First-principles data

CrCdIO6 (space group P312) by DFT-HSE06 => thermal-conductivity-weighted median phonon mean free path at 300 K from HSE06 BTE calculations 27.0 nm, HSE06-BTE ratio of four-phonon to total scattering for heat-conducting modes at T = 300 K 8.8 %
VMg2O3 (space group P-3m1) by DFT-HSE06 => thermal-conductivity-weighted median phonon mean free path at 300 K from HSE06 BTE calculations 25.8 nm, HSE06-BTE ratio of four-phonon to total scattering for heat-conducting modes at T = 300 K 7.1 %
TiMn2O6 (space group P-31m) by DFT-HSE06 => thermal-conductivity-weighted median phonon mean free path at 300 K from HSE06 BTE calculations 20.3 nm, HSE06-BTE ratio of four-phonon to total scattering for heat-conducting modes at T = 300 K 8.0 %
spinel cobalt chromite (space group Fd-3m) by DFT-HSE06 => thermal-conductivity-weighted median phonon mean free path at 300 K from HSE06 BTE calculations 209.6 nm, HSE06-BTE ratio of four-phonon to total scattering for heat-conducting modes at T = 300 K 3.2 %
VSrTeO6 (space group P312) by DFT-HSE06 => thermal-conductivity-weighted median phonon mean free path at 300 K from HSE06 BTE calculations 20.2 nm, HSE06-BTE ratio of four-phonon to total scattering for heat-conducting modes at T = 300 K 4.3 %
La3AuO (space group Pnma) by DFT-HSE06 => thermal-conductivity-weighted median phonon mean free path at 300 K from HSE06 BTE calculations 28.9 nm, HSE06-BTE ratio of four-phonon to total scattering for heat-conducting modes at T = 300 K 6.9 %
Ni2V4O9 (space group Cc) by DFT-HSE06 => thermal-conductivity-weighted median phonon mean free path at 300 K from HSE06 BTE calculations 47.4 nm, HSE06-BTE ratio of four-phonon to total scattering for heat-conducting modes at T = 300 K 2.9 %, HSE06 isotope effect P = κ_pure/κ_nat − 1 on the lattice thermal conductivity at 300 K 0.42 %
cavoite (V3CaO7) by DFT-HSE06 => thermal-conductivity-weighted median phonon mean free path at 300 K from HSE06 BTE calculations 27.0 nm, HSE06-BTE ratio of four-phonon to total scattering for heat-conducting modes at T = 300 K 11.9 %
VAlO3 (space group R-3) by DFT-HSE06 => thermal-conductivity-weighted median phonon mean free path at 300 K from HSE06 BTE calculations 50.0 nm, HSE06-BTE ratio of four-phonon to total scattering for heat-conducting modes at T = 300 K 2.7 %
CuGd2RbS4 (space group Cmcm) by DFT-HSE06 => thermal-conductivity-weighted median phonon mean free path at 300 K from HSE06 BTE calculations 33.7 nm, HSE06-BTE ratio of four-phonon to total scattering for heat-conducting modes at T = 300 K 12.7 %
SnAgF6 (space group P-1) by DFT-HSE06 => thermal-conductivity-weighted median phonon mean free path at 300 K from HSE06 BTE calculations 6.1 nm, HSE06-BTE ratio of four-phonon to total scattering for heat-conducting modes at T = 300 K 36.8 %
Gd2PbSe4 (space group P2/m) by DFT-HSE06 => thermal-conductivity-weighted median phonon mean free path at 300 K from HSE06 BTE calculations 9.4 nm, HSE06-BTE ratio of four-phonon to total scattering for heat-conducting modes at T = 300 K 16.4 %
VO (vanadium monoxide) (space group Pmmn) by DFT-HSE06 => thermal-conductivity-weighted median phonon mean free path at 300 K from HSE06 BTE calculations 70.1 nm, HSE06-BTE ratio of four-phonon to total scattering for heat-conducting modes at T = 300 K 6.3 %
AlHf2N MAX phase (space group P63/mmc) by DFT-HSE06 => thermal-conductivity-weighted median phonon mean free path at 300 K from HSE06 BTE calculations 82.7 nm, HSE06-BTE ratio of four-phonon to total scattering for heat-conducting modes at T = 300 K 7.4 %
Ni3LiO4 (space group C2/m) by DFT-HSE06 => thermal-conductivity-weighted median phonon mean free path at 300 K from HSE06 BTE calculations 48.2 nm, HSE06-BTE ratio of four-phonon to total scattering for heat-conducting modes at T = 300 K 11.9 %
MoVCrO7 (space group P-1) by DFT-HSE06 => thermal-conductivity-weighted median phonon mean free path at 300 K from HSE06 BTE calculations 19.2 nm, HSE06-BTE ratio of four-phonon to total scattering for heat-conducting modes at T = 300 K 25.9 %
sarcopside-type nickel(II) phosphate by DFT-HSE06 => thermal-conductivity-weighted median phonon mean free path at 300 K from HSE06 BTE calculations 37.3 nm, HSE06-BTE ratio of four-phonon to total scattering for heat-conducting modes at T = 300 K 4.2 %
V4CaO10 (space group Pmm2) by DFT-HSE06 => thermal-conductivity-weighted median phonon mean free path at 300 K from HSE06 BTE calculations 13.4 nm, HSE06-BTE ratio of four-phonon to total scattering for heat-conducting modes at T = 300 K 16.8 %
cubic perovskite UKO3 by DFT-HSE06 => thermal-conductivity-weighted median phonon mean free path at 300 K from HSE06 BTE calculations 9.3 nm, HSE06-BTE ratio of four-phonon to total scattering for heat-conducting modes at T = 300 K 17.7 %
ZrGd2O5 (space group Cmcm) by DFT-HSE06 => thermal-conductivity-weighted median phonon mean free path at 300 K from HSE06 BTE calculations 67.9 nm, HSE06-BTE ratio of four-phonon to total scattering for heat-conducting modes at T = 300 K 4.7 %
CrIn3Mg2S8 (space group R-3m) by DFT-HSE06 => thermal-conductivity-weighted median phonon mean free path at 300 K from HSE06 BTE calculations 163.0 nm, HSE06-BTE ratio of four-phonon to total scattering for heat-conducting modes at T = 300 K 6.7 %
HgCuAgGeTe4 (space group I-4) by DFT-HSE06 => thermal-conductivity-weighted median phonon mean free path at 300 K from HSE06 BTE calculations 89.9 nm, HSE06-BTE ratio of four-phonon to total scattering for heat-conducting modes at T = 300 K 19.8 %
Ti2MnZnO6 (space group R3) by DFT-HSE06 => thermal-conductivity-weighted median phonon mean free path at 300 K from HSE06 BTE calculations 31.7 nm, HSE06-BTE ratio of four-phonon to total scattering for heat-conducting modes at T = 300 K 13.5 %
VOF2 (space group Cc) by DFT-HSE06 => thermal-conductivity-weighted median phonon mean free path at 300 K from HSE06 BTE calculations 7.2 nm, HSE06-BTE ratio of four-phonon to total scattering for heat-conducting modes at T = 300 K 19.2 %
CdNi2TeO6 (space group R3) by DFT-HSE06 => thermal-conductivity-weighted median phonon mean free path at 300 K from HSE06 BTE calculations 51.1 nm, HSE06-BTE ratio of four-phonon to total scattering for heat-conducting modes at T = 300 K 5.3 %
V4O5F7 (space group P1) by DFT-HSE06 => thermal-conductivity-weighted median phonon mean free path at 300 K from HSE06 BTE calculations 7.3 nm, HSE06-BTE ratio of four-phonon to total scattering for heat-conducting modes at T = 300 K 12.0 %
FeSrN2 (space group P-1) by DFT-HSE06 => thermal-conductivity-weighted median phonon mean free path at 300 K from HSE06 BTE calculations 20.2 nm, HSE06-BTE ratio of four-phonon to total scattering for heat-conducting modes at T = 300 K 8.7 %, bulk-normalised phonon thermal conductivity κph/κph,bulk at grain size d = 50 nm and T = 300 K (HSE06) 68.4 %
CoGa2O4 (space group Fd-3m) by DFT-HSE06 => thermal-conductivity-weighted median phonon mean free path at 300 K from HSE06 BTE calculations 185.4 nm, HSE06-BTE ratio of four-phonon to total scattering for heat-conducting modes at T = 300 K 3.7 %
Mn5O8 (space group C2/m) by DFT-HSE06 => thermal-conductivity-weighted median phonon mean free path at 300 K from HSE06 BTE calculations 49.8 nm, HSE06-BTE ratio of four-phonon to total scattering for heat-conducting modes at T = 300 K 5.4 %
Y2W2O9 (space group P21/c) by DFT-HSE06 => thermal-conductivity-weighted median phonon mean free path at 300 K from HSE06 BTE calculations 20.4 nm, HSE06-BTE ratio of four-phonon to total scattering for heat-conducting modes at T = 300 K 4.0 %
Ra2Cu3O5 (space group Cmmm) by DFT-HSE06 => thermal-conductivity-weighted median phonon mean free path at 300 K from HSE06 BTE calculations 24.8 nm, HSE06-BTE ratio of four-phonon to total scattering for heat-conducting modes at T = 300 K 7.7 %
BaSr2Y2Cu2PtO10 (space group Cm) by DFT-HSE06 => thermal-conductivity-weighted median phonon mean free path at 300 K from HSE06 BTE calculations 8.8 nm, HSE06-BTE ratio of four-phonon to total scattering for heat-conducting modes at T = 300 K 12.5 %